Formula  Space group  Case  Functional  Result
Al3 Ta2  C2/m, No. 12  -  r2SCAN  density of states N(E) averaged over approximately EF ± 0.2 eV 0.391 states/eV per atom
Sr2ZrPt3Sb4  P-4m2  -1.2% biaxial strain in the (001) plane  r2SCAN  density of states N(E) averaged over approximately EF ± 0.2 eV 0.436 states/eV per atom; E(ε) − E(0) 2.216 meV atom⁻¹; direction-averaged in-plane stress σip (positive for tension) -1.218 GPa